Calculated properties

According to MACE-MPA-0 (machine-learned potential), Ag2CO3 (P21/m) (at 2.5 GPa) has a lowest ω$_{opt}$(Γ) (< 0 if imaginary) of 21.96 cm^-1.